Ta$_2$O$_5$ (Pmm2, no. 25), under uniaxial strain of -1.5% in the [100] direction, other dimensions fixed
functional: MACE-MPA-0 (machine-learned potential)
remark: doubtful
energy relative to the unstrained cell: 5.626 meV/atom
uniaxial stress, positive in tension: -8.698 GPa